Task: estimate the r2SCAN result for LiAlGeO<sub>4</sub> (Imma, no. 74).
Answer: shear modulus 108 GPa and Young's modulus 270 GPa